DFT results

When an O atom (of a hydroxyl; neighbours Zn at 1.92 Å (which has 3 O), Zn at 2.06 Å (4 O), Ga at 2.22 Å (6 O); H at 0.968 Å; 0.97 Å from the defect) at an O vacancy holding two H (charge +2; as one H on metal and a hydroxyl; the missing O was bonded to 1 In, 1 Ga and 2 Zn; nearest metals Zn at 1.9 Å, Zn at 2.0 Å, Ga at 2.2 Å, In at 2.4 Å and Ga at 3.5 Å) in amorphous In-Ga-Zn oxide (In:Ga:Zn = 1:4:1) is calculated with HSE06 ΔSCF on r2SCAN geometries (remark: a learned potential made the glass; the structure isn't a minimum in HSE06; without the cell's charged background, about 0.2 eV higher per unit of positive charge), the core-level O 1s binding-energy shift (relative to its element's mean in the defect-free film) is 1.53 eV. When a C dangling bond (backed by three Si, a C adatom on the hollow site) near the interface of SiO2 on the polar faces of 4H-SiC (model 3) (0.5 Å into the amorphous SiO2 from interface 1, the Si face, (0001), of 4H-SiC against SiO2, total charge 0, reaction: C• + H2 → C-H + H) is calculated with RPBE (remark: one path at one site in one model; the products have a lower arrangement; the same calculation in HSE06 missed its lab check), the energy of the final state relative to the neutral dangling bond alone and H2 in the gas is 0.47 eV. We ran HSE06 on Co on Ga's site in luzonite Ga3AlAs4 in P-43m (an ordered alloy) (remark: this charge state isn't settled) and found that its distance from the Co atom to its nearest neighbour, As (charge -1) is 2.42 Å and its displacement of the Co atom from the lattice site (charge -1) is 0.00 Å. When the etch step SF4(g) → 2 F (each on 1 In) + SF2 (on 1 As) (SF4 breaking its S-F bond) on (110)-oriented InAs with a clean surface (1.57 nm² cell) is calculated with r2SCAN+rVV10 (remark: the saddle may be that of another motion), the Bader charge of the reacting S atom at the transition state is 2.04 e and the Bader charge of the reacting F atom at the transition state is -0.71 e. When a Si dangling bond (backed by two Si and one O) with P in place of the Si (charge -2; 0.4 Å into the Si from the interface; nearest its centre are P at 0.0 Å, Si at 2.2 Å and Si at 2.2 Å) in a stack of HfO2 on Si(001) is calculated with PBEsol on HSE06 geometries (remark: atoms' shifts narrowly missed their lab check; one small model of the interface; includes a wider rearrangement of the stack), the initial-state Si 2p binding-energy shift caused by the defect (one atom 3.7 Å from the defect's centre, the higher in value of 2 sorts there) is -0.22 eV, the initial-state O 1s binding-energy shift caused by the defect (one atom 3.7 Å from the defect's centre) is -0.16 eV, the initial-state Si 2p binding-energy shift caused by the defect (one atom 3.8 Å from the defect's centre) is -0.16 eV, the initial-state O 1s binding-energy shift caused by the defect (one atom 3.8 Å from the defect's centre) is -0.23 eV, the initial-state O 1s binding-energy shift caused by the defect (one atom 3.9 Å from the defect's centre, the lower in value of 2 sorts there) is -0.20 eV and the initial-state O 1s binding-energy shift caused by the defect (one atom 3.9 Å from the defect's centre, the higher in value of 2 sorts there) is -0.07 eV. We ran r2SCAN on an O atom (bonded to 1 In and 2 Ga at 1.78 to 2.25 Å) in amorphous In-Ga oxide (In:Ga = 1:2) (defect-free, quenched sample 4) (remark: such values missed their lab check; a learned potential made the glass) and found that its quadrupole coupling C_Q of ¹⁷O is 4.72 MHz and its field-gradient asymmetry η is 0.65. We ran rev-vdW-DF2 on F adsorbed on Ru(10-10) (1.4 F atoms/nm², most stable site) (remark: this method missed its lab check on pure metals) and found that its adsorption energy (F taken from gaseous HF minus ½ H2, negative if exothermic) is -0.68 eV. When an Ir atom dissolved interstitially in amorphous GeSe (Fermi level at mid-gap) is calculated with r2SCAN (remark: not checked against measurements; a learned potential made the glass), the most stable charge state is 1 e. We ran rev-vdW-DF2 on Rh(hfac)(CO)2 adsorbed on Rh(111) precovered with 11.4 Al per nm² (1.57 nm² cell, hfac: hexafluoroacetylacetonate) (remark: this method missed its lab check on clean surfaces; the surface itself rearranges; it may split as it lands; the layer has a lower arrangement that the search missed; the search may have missed a lower arrangement of the layer; it binds differently on the clean surface) and found that its change in adsorption energy from the clean surface (positive if weaker) is -1.99 eV. When a Si atom (bonded to 1 O at 1.68 Å, 1 Ge at 2.40 Å and 1 Si at 2.41 Å; 1.4 Å from the defect's centre; 0.6 Å into the Si0.5Ge0.5 from the interface) at an O vacancy (charge 0; 0.2 Å into the Si0.5Ge0.5 from the interface) in a stack of SiO2 on Si0.5Ge0.5(001) biaxially strained to the Si lattice constant is calculated with PBEsol ΔSCF on HSE06 geometries (remark: atoms' shifts narrowly missed their lab check; one small model of the interface; the alloy is an ordered stand-in; the frozen core made Si's shifts 12% too large in test molecules), the core-level Si 2p binding-energy shift (relative to the mean line inside the Si0.5Ge0.5 without the defect) is 1.19 eV, the initial-state part of the Si 2p shift (relative to the mean line inside the Si0.5Ge0.5 without the defect) is 1.09 eV and the final-state (screening) part of the Si 2p shift (relative to the mean line inside the Si0.5Ge0.5 without the defect) is 0.10 eV. When the protolytic elimination of CH4 from Si(CH3)2(NH2)2 + NH3 to form Si(CH3)(NH2)3 in the gas phase is calculated with r2SCAN-D4//ωB97X-D3(BJ) (remark: the same calculation in ωB97M-V missed its lab check on activation energies), the activation enthalpy at 298 K (from separated reactants, singlet path) is 160.2 kJ/mol. When Mn_Ga at the Ga core of the vacancy-type Frank partial dislocation in gallium arsenide (GaAs) in F-43m (Burgers vector 1/3⟨111⟩, line along ⟨110⟩, fault plane (111), lowest core structure found, one defect per 16.0 Å of line) is calculated with r2SCAN (remark: not checked against measurements), the transition level above the bulk valence band (0/-1, in the bulk) is 0.11 eV. We ran HSE06 on the C(Si)–Hf(Si) complex in β-silicon nitride (charge +1, spin 1/2, about C1 symmetry, nucleus: N with 2 Si at 1.70 to 1.71 Å and 1 Hf at 1.99 Å, 2.67 Å from the atom with the most spin) and found that its isotropic ¹⁴N hyperfine coupling a is 10.4 MHz, its axial ¹⁴N hyperfine coupling b (A∥ = a + 2b) is 6.46 MHz, its net spin on the atom (in its Voronoi cell) is 0.115 electrons, its net s spin on the atom (in its PAW sphere) is 0.005 electrons and its net p spin on the atom (in its PAW sphere) is 0.083 electrons. We ran r2SCAN+rVV10 on rs-AlN with 8.33 cation% In and 8.33 cation% Lu (stress-free, one quasi-random Al40In4Lu4N48 cell) (remark: not checked against measurements) and found that its lattice constant a is 4.175 Å. We ran HSE06 on Ag on Zn's site next to N on O's site in wurtzite ZnO in P63mc (in its lowest form at each charge) (remark: not checked against measurements) and found that its relaxation volume (charge 0) is 7.7 Å³, its slope of the formation energy with tensile biaxial strain in the (001) plane (charge 0) is -95 meV/%, its slope of the formation energy with tensile strain under uniaxial stress along [100] (charge 0, minimum over orientations) is -43 meV/% and its slope of the formation energy with tensile strain under uniaxial stress along [100] (charge 0, maximum over orientations) is -19 meV/%. When the Au(Si)–O(i) complex in diamond cubic silicon in Fd-3m (net spin 1 μB at charge 0 and 0 μB at charge -1) is calculated with r2SCAN, the mass-weighted displacement ΔQ between the charge states (0/-1) is 1.65 amu^½ Å and the largest displacement of an atom between the charge states (0/-1) is 0.09 Å. We ran r2SCAN on tin in place of an niobium atom in amorphous Ni60Nb40 (mean over sites) (remark: not checked against measurements; a learned potential made the glass; only 1 site gave a value; sites were chosen for an easy hop of the host's atom) and found that its binding energy to a neighbouring Nb vacancy (positive if they attract) is -0.05 eV. We ran PBE0-D3(BJ)/SMD//B3LYP-D4 on H2O attack on the Si–Si bond of the silicon model cluster SiH3–SiH3 in aqueous solution (2 further explicit waters, in pure water, an alternative to the lowest path found, direct path with no adduct) (remark: this method missed its lab check) and found that its Gibbs energy barrier at 25 °C (largest rise from the reactants or any minimum reached first) is 156.1 kJ/mol. When an H atom (neighbours In at 1.81 Å (which has 4 O), In at 2.09 Å (4 O); nearest O at 2.38 and 2.59 Å) at an O vacancy holding one H (charge +1; as H on metal; the missing O was bonded to 3 In and 1 Zn; nearest metals In at 2.0 Å, In at 2.3 Å, Zn at 2.6 Å, In at 2.7 Å and In at 3.6 Å) in In-Zn-O in the amorphous phase (In:Zn at. ratio 1:3) is calculated with LAK on r2SCAN geometries (remark: such values missed their lab check, which had only other elements; a learned potential made the glass), the quadrupole coupling C_Q of ²H is 0.044 MHz and the field-gradient asymmetry η is 0.58. When an O atom (bonded to 2 In and 1 Ga; to 3 In and 1 Ga without the defect; 2.90 Å from the defect) at an O vacancy (charge 0; the missing O was bonded to 2 In and 1 Ga; nearest metals In at 1.7 Å, In at 1.9 Å, Ga at 2.0 Å, In at 3.6 Å and In at 3.8 Å) in amorphous In-Ga oxide (In:Ga = 2:1) is calculated with HSE06 on r2SCAN geometries (remark: such values missed their lab check; a learned potential made the glass), the quadrupole coupling C_Q of ¹⁷O is 3.58 MHz. When the Al(Si)–O(C) complex in 4H-silicon carbide in P63mc (in its lowest form at each charge) is calculated with HSE06 (remark: not checked against measurements), the lowest principal value of the elastic dipole (positive if it expands the crystal) (charge +1, Fermi level at the valence band top) is -2.1 eV, the middle principal value of the elastic dipole (positive if it expands the crystal) (charge +1, Fermi level at the valence band top) is 3.4 eV and the highest principal value of the elastic dipole (positive if it expands the crystal) (charge +1, Fermi level at the valence band top) is 3.5 eV. When the aqueous equilibrium [Hf(C6H4O2)(H2O)6]²⁺ ⇌ [Hf(C6H4O2)(OH)(H2O)4]⁺ + H2O + H⁺ (ligand, in any protonation state: catecholate) is calculated with ωB97M-V/SMD//B3LYP-D4 with no outer waters and a literature proton hydration energy (remark: this method missed its lab check; the method's mean absolute error on like measurements is 4.1 log units), the pKa at 25 °C is -4.3 and the standard Gibbs energy of reaction at 25 °C is -24.8 kJ/mol. We ran PW6B95-D3(BJ)//ωB97X-D3(BJ) on the exchange reaction W(CH3)6(g) + AlCl3(g) → W(CH3)5Cl(g) + Al(CH3)Cl2(g) (remark: not checked against measurements) and found that its reaction enthalpy at 298 K is -20.2 kJ/mol. We ran r2SCAN+rVV10 on an unsupported (101) nanosheet comprising 6 cationic layers of t-HfO2 (P42/nmc) (indexed on a 3.6 × 3.6 × 5.2 Å cell, bare, doped with 2 Sc for Hf and 1 O vacancy per 45 Å² cell, dopants in the second cation layer) (remark: not checked against measurements; the doped film is only metastable) and found that its mean change on doping in the bond vectors of cation layer 1 (counted from the face near the dopants) is 0.50 Å, its mean change on doping in the bond vectors of cation layer 2 (counted from the face near the dopants) is 0.30 Å, its mean change on doping in the bond vectors of cation layer 3 (counted from the face near the dopants) is 0.10 Å, its mean change on doping in the bond vectors of cation layer 4 (counted from the face near the dopants) is 0.03 Å, its mean change on doping in the bond vectors of cation layer 5 (counted from the face near the dopants) is 0.01 Å and its mean change on doping in the bond vectors of cation layer 6 (counted from the face near the dopants) is 0.00 Å.